First-principles data

According to rev-vdW-DF2, the band of the antisymmetric C-H stretch of CH3 bonded to N (the higher in wavenumber of 2 such; one mode per cell) at the reacting site after the step SiMe3(NMe2) → SiMe3* + NMe2* on dehydroxylated α-quartz SiO2(0001) with a siloxane-bridge termination (computational cell 1.4 nm² in area) (remark: the product may have lower forms) has an average length of the bonds undergoing the stretching vibration of 1.097 Å.